Simulation summary

bare Si(100), with buckled dimers (p(2×2)), band of the rock of CH3 bonded to N (mixed with the rock of CH3 bonded to C; rock of CH2 bonded to C and N; the higher in wavenumber of 2 such; 3 modes per cell) at the reacting site after the step Hf(NEtMe)4 → Hf(NEtMe)3* + NEtMe*, 1.2 nm² cell by r2SCAN+rVV10 (remark: not checked against measurements; this method's intensities are noisy on Si and Ge, and weak ones by twofold or more; the product may have lower forms) → infrared intensity (per cell, field normal to the surface) 5.7 km/mol
H interstitial near the amorphous Al2O3/amorphous InGa3Zn2O8 interface, z = 5.5 Å into a-InGa3Zn2O8 (z = 0 at interface 2), nearest bonded atoms 1 O at q = +1 and 2 Ga at q = -1 by hybrid DFT (HSE06) (remark: one site in one model; shallow levels aren't counted) → stable charge across the gap of amorphous InGa3Zn2O8 1 e